- Co7Ag3 (Amm2): EAM (force field) incompressibility 149 GPa